DFT results

At the r2SCAN level, a Ga atom (bonded to 5 O; 3.39 Å from the defect) at interstitial H (charge -1; as H on metal; nearest metals Ga at 1.7 Å, In at 2.0 Å, In at 2.4 Å, In at 3.2 Å and Ga at 3.4 Å) in low-density a-InGaZnO4 model with ρ = 4.75 g·cm⁻³ (remark: not checked against measurements; a learned potential made the glass; usually not the lowest form at this charge; without the cell's charged background, about 0.2 eV higher per unit of positive charge; with the core hole its sign may differ) shows an initial-state Ga 1s core-level binding energy shift relative to the Ga average in the defect-free film of 0.17 eV and a defect-induced initial-state shift in the Ga 1s binding energy of the same atom of -0.14 eV. According to ωB97M-V//ωB97X-D3(BJ), the gas-phase dissociative ionization e⁻ + AlH(OtBu) → Al(OtBu)⁺ + H + 2 e⁻ (remark: not checked against measurements) has a reaction threshold energy from thermochemistry at 0 K of 9.88 eV. At the r2SCAN-D4//ωB97X-D3(BJ) level, the gas-phase dissociative ionization e⁻ + Hf(OEt)4 → Hf(OEt)3 + OEt⁺ (rearranged) + 2 e⁻ (remark: not checked against measurements) shows a reaction threshold energy from thermochemistry at 0 K of 11.27 eV. According to optB88-vdW//rev-vdW-DF2, the reaction Al(C2H5)2(MeCp)* → Al(C2H5)(MeCp)* + C2H5* on Al/Sc-terminated Al3Sc(111) (remark: this method puts whole depositions too far uphill) has an energy change of the surface reaction, each species adsorbed on its own of -0.03 eV.